Simulation summary

With r2SCAN, we obtain for PbCu7Sb8F48 in Fm-3m a shear modulus μ of 14 GPa and a modulus of elasticity in tension of 38 GPa.